Computed values

lanthanum molybdenum nitride LaMoN$_{3}$ (Cmcm, #63) by SevenNet-l3i5 (machine-learned potential) -> formation enthalpy -0.92 eV atom⁻¹
AlGa$_{3}$S$_{4}$Se$_{4}$Sr$_{2}$ (Pm, #6) by rev-vdW-DF2 (remark: doubtful: it includes the strain energy of another functional's geometry) -> mixing energy relative to SrGa$_{2}$S$_{2}$Se$_{2}$ and SrAl$_{2}$S$_{2}$Se$_{2}$ in the Cccm structure 0.712 meV per atom
strontium tin lead oxide Sr$_{4}$SnPbO$_{8}$ (C2/m, #12) by r²SCAN (remark: doubtful) -> harmonic mean of the directional hole effective masses 4.486 mₑ
hexagonal CW (P$\bar{6}$m2, #187), biaxially strained by -1.5% in the (11$\bar{2}$0) plane by LDA (VWN) -> calculated energy gap 0.00 eV [experimental value: unstrained CW (P-6m2): band gap = 0 eV (a metal, no gap)]
CaLiBi intermetallic (I4/mmm, #139) by HSE -> V/N 27.8 Å³/atom
tantalum indium carbide Ta$_{2}$InC (R3m, #160) by GGA-PBEsol -> frequency of the lowest Γ-point optical mode (negative values denote imaginary frequencies) 80.24 cm⁻¹
beryllium cadmium sulfide Be$_{3}$Cd$_{5}$S$_{8}$ (R3m, #160) by r²SCAN (remark: without LO-TO splitting) -> maximum zone-center phonon frequency (no LO-TO splitting) 640 cm⁻¹
Co$_{2}$Pt$_{2}$NiAl intermetallic (P4mm, #99) by HSE (remark: doubtful: it includes the strain energy of another functional's geometry) -> formation enthalpy -0.42 eV atom⁻¹
ScTiMo$_{4}$ intermetallic (F$\bar{4}$3m, #216) by r²SCAN -> bulk resistivity at room temperature 18.5 μΩ·cm
Ge5SSe4 (C2/m) by LDA -> formation enthalpy -0.24 eV atom⁻¹
Ge$_{3}$Si$_{2}$ (R$\bar{3}$m, #166) by r²SCAN -> frequency of the lowest Γ-point optical mode (negative values denote imaginary frequencies) 56.23 cm⁻¹
cesium actinium lanthanum sulfide Cs$_{2}$AcLaS$_{4}$ (P2/m, #10) by TM (remark: doubtful) -> effective mass of electrons 0.54 mₑ
MgPt$_{2}$Ga intermetallic (P4/mmm, #123) by HSE -> frequency of the lowest Γ-point optical mode (negative values denote imaginary frequencies) 84.26 cm⁻¹
InGa3N4 (R3m) by PET-OMat-S (machine-learned potential) -> frequency of the lowest Γ-point optical mode (negative values denote imaginary frequencies) 78.52 cm⁻¹
Ti2WIn (P4/mmm) by vdW-DF3-opt2 -> density of states within about 0.2 eV of the Fermi energy 0.676 states/eV per atom, mean Fermi velocity ⟨v$_{F}$⟩ 3.315 10⁵ m/s
sodium barium strontium arsenide Na$_{2}$BaSrAs$_{2}$ (P$\bar{4}$m2, #115) by r²SCAN+D3(BJ) -> frequency of the lowest Γ-point optical mode (negative values denote imaginary frequencies) 63.06 cm⁻¹, average electronic part of the relative permittivity 5.899, mean long-wavelength refractive index 2.429
tungsten gallium carbide W$_{2}$GaC (P6$_{3}$/mmc, #194), at p = 6 GPa by HSE12 -> calculated energy gap 0.00 eV
HfZrPtS6 (P3m1) by GGA-PBEsol -> calculated energy gap 0.50 eV
VW2CN2 (C2), at 5 GPa by PET-OMat-S (machine-learned potential) (remark: without LO-TO splitting) -> maximum zone-center phonon frequency (no LO-TO splitting) 725 cm⁻¹
Cl$_{4}$I$_{2}$InNa$_{3}$ (P$\bar{1}$, #2), biaxially strained by +2% in the (001) plane by GGA-PBEsol (remark: without LO-TO splitting) -> maximum zone-center phonon frequency (no LO-TO splitting) 218 cm⁻¹
zirconium niobium aluminum carbide ZrNbAlC (P$\bar{6}$m2, #187) by SevenNet-0 (machine-learned potential) -> V/N 16.1 Å³/atom
cesium thallium bismuth fluoride CsTl$_{2}$BiF$_{6}$ (R3, #146) by GGA-PBEsol -> B$_{0}$ 19 GPa
BaCa$_{4}$Cd intermetallic (P4/mmm, #123) by HSEsol (remark: without LO-TO splitting) -> maximum zone-center phonon frequency (no LO-TO splitting) 168 cm⁻¹
Rh$_{5}$Sn intermetallic (Cmmm, #65) by r²SCAN+rVV10 -> density of states within about 0.4 eV of the Fermi energy 1.114 states/eV per atom
iron gallium germanide Fe$_{4}$Ga$_{3}$Ge (P4/mmm, #123) by GGA-PBEsol -> magnetization M 0.20 μB per atom
tin oxide Sn$_{3}$O$_{4}$ (P2$_{1}$/c, #14), biaxially strained by +3.6% in the (100) plane by r²SCAN+rVV10 -> frequency of the lowest Γ-point optical mode (negative values denote imaginary frequencies) 76.53 cm⁻¹
double perovskite CrO$_{6}$SbSr$_{2}$ (C2/m, #12) by PET-OMat-S (machine-learned potential) -> V/N 12.8 Å³/atom
Cd6S2SeTe3 (P3m1) by GGA-PBEsol -> formation enthalpy -0.46 eV atom⁻¹
BrCl$_{3}$Sn (Pmn2$_{1}$, #31), at p = 4.5 GPa by HSE06+D3 -> calculated energy gap 3.86 eV
rubidium silver telluride RbAg$_{3}$Te$_{2}$ (P$\bar{3}$m1, #164), biaxially strained by -0.8% in the (0001) plane by GGA-PBEsol -> total (electronic + ionic) dielectric constant 8.1
BaP (P-6m2) by GGA-PBEsol -> V/N 32.2 Å³/atom
indium cadmium fluoride InCdF$_{3}$ (Pm$\bar{3}$m, #221) by mBJ -> harmonic mean of the directional hole effective masses 2.215 mₑ